Calculated properties

interstitial fluorine beneath the stepped Rh(211) surface, F adlayer at 5.6 at./nm² (4 at./cell), most weakly held atom buried at its energetically preferred site 2.15–4.3 Å down, rest of the layer still on the surface | RPBE on rescaled rev-vdW-DF2 geometries (remark: the same calculation in rev-vdW-DF2 missed its lab check on pure metals) | relative energy vs. surface F 4.57 eV
interstitial fluorine just below the aluminum-terminated (100) surface of RuAl, F adlayer at 9.8 at./nm² (7 at./cell), most weakly held atom buried at its energetically preferred site 2.15–4.3 Å down, rest of the layer still on the surface | BEEF-vdW on rescaled rev-vdW-DF2 geometries (remark: the same calculation in rev-vdW-DF2 missed its lab check on pure metals) | relative energy vs. surface F 5.09 eV